First-principles data

InGaZnO₄ (amorphous, low density, 5.24 g/cm³), O atom (bonded to 1 In, 1 Ga and 2 Zn at 1.96 to 2.19 Å), defect-free, quenched sample 6
functional: r2SCAN
remark: such values missed their lab check; a learned potential made the glass
C_Q(¹⁷O): -1.58 MHz
EFG asymmetry parameter η: 0.56